Formula & Symmetry & System & Method & Remark & Energy of formation [eV] \\
\hline
ordered IrGa0.2Al0.8 & P4/mmm, #123 & neutral iridium vacancy (site 1 of 3), 40-atom supercell, referenced to the pure elements & r²SCAN & - & 1.46 \\
IrCu3 & P63/mmc & neutral Ir vacancy, 24-atom cell, Cu-rich & r2SCAN+SOC & - & 0.98 \\
MgLuAlO4 & R3m & neutral Mg-on-Al antisite, 28-atom cell, from the pure elements & PBEsol+D3(BJ) & doubtful: it includes the strain energy of another functional's geometry & 2.73 \\
SnSi5CGe5 & Pmm2, #25 & neutral tin vacancy, 48-atom supercell, referenced to the pure elements & GGA-PBEsol & - & -0.07 \\